WC predicts that Ag3 Al1 Ni1 in Cm has a density of states within about 0.4 eV of the Fermi energy of 0.717 states/eV per atom.
rVV10 gives Se4 Te1 Zr1 in C2/m (remark: without LO-TO splitting) a highest-frequency Γ mode without LO–TO splitting of 220 cm⁻¹.
HSE06+D3(BJ) gives Bi2 Sb2 Se1 Te5 in C2/m a calculated largest gap near E<sub>F</sub> of 0.389 eV and a calculated occupied-unoccupied gap of 0.389 eV.
PET-OMat-S (machine-learned potential) gives the Ba1 Pd2 Sb2 Zr1(10-10) surface in P-3m1 (11.8 Å slab) a surface formation energy of 0.88 J/m2.
HSE06 gives NaLa2TlS4 in P2/m a calculated electronic band gap of 2.43 eV.
r²SCAN+rVV10 gives Al1 I4 In1 in P2<sub>1</sub>/m a unit-cell edge length a of 7.074 angstrom, a unit-cell edge length b of 11.67 angstrom and a unit cell dimension c of 12.00 angstrom.
SevenNet-l3i5 (machine-learned potential) gives NiBiTe in P3m1 an enthalpy of formation of -0.16 eV/atom.
r2SCAN predicts that a (10-10) thin film of Ag1 Ca2 (approx. thickness 7 Å, Sr instead of the outermost Ca) has a density of states within about 0.2 eV of the Fermi energy of 0.840 states/eV per atom.
HSE06 gives a neutral As-site vacancy (V<sub>As</sub>) (next to 2 Ga and 2 In) in Al1 As6 Ga3 In2 in P2 (24 atoms per supercell) (remark: doubtful) a M<sub>tot</sub> per cell of 0.000 Bohr magnetons and a maximum site-projected spin moment of 0.000 Bohr magnetons.
HSE06 predicts that the (110) surface of ZnO in I4/m (17.4 Å film) has a calculated lowest direct band-gap energy E<sub>dir</sub> of 2.935 eV. In the lab, bulk ZnO (wurtzite, P63mc) shows a band gap of 3.37 eV.
r²SCAN+rVV10 gives a neutral Li interstitial in Sn2GeSi in P-6m2 (32-atom cell, from the pure elements) (remark: doubtful: it includes the strain energy of another functional's geometry) a formation energy E<sub>f</sub> of -0.13 eV.
PBEsol gives the C2 Hf4 In1 Sb1(11-20) surface in P-6m2 (6.7 Å slab) a work function φ of 3.71 eV.